First-principles data

[BEEF-vdW] MgNa3HP2O8 [P-1], Ge incorporated on the P sublattice, substituted fraction x = 1/6 (remark: doubtful: it includes the strain energy of another functional's geometry): energy of substitution = 5.17 eV
[vdW-DF2] Ga5As3Sb2 [Cm], Te incorporated on the Sb sublattice, substituted fraction x = 1/6 (remark: doubtful: it includes the strain energy of another functional's geometry): energy of substitution = -0.18 eV
[DFT-LDA] Ca2MgCu4 [I4/mcm], Cd substituting for Mg, 1 in 4 (remark: doubtful: it includes the strain energy of another functional's geometry): energy of substitution = 0.08 eV
[r2SCAN+D3(BJ)] ScSb3S6 [P21/m], Cl incorporated on the S sublattice (site 4 of 6), substituted fraction x = 1/24: energy of substitution = 0.22 eV
[r²SCAN] rhombohedral BiAlO3 [R3c], Pt substituting for Bi, 1 in 8: energy of substitution = 4.16 eV
[DFT-LDA] B2 CoGa [Pm-3m], Sn substituting for Ga, 1 in 16 (remark: doubtful: it includes the strain energy of another functional's geometry): energy of substitution = 1.38 eV
[r²SCAN] Zn2NiSr2P3 [P63/mmc], Zr incorporated on the Sr sublattice, substituted fraction x = 1/12: energy of substitution = 0.36 eV
[PET-MAD-S 1.6 (machine-learned potential)] WTa5CN5 [Pm], F incorporated on the N sublattice (site 1 of 5), substituted fraction x = 1/10: energy of substitution = 0.96 eV